DFT results

orthorhombic aluminum molybdate, gap: HSE06, wavelength: 200, period: 100, width: 30, height: 150 by r²SCAN with the gap of HSE06, with independent particles => n_film(200 nm) 2.55, extinction coefficient k of the film at 200 nm 1.08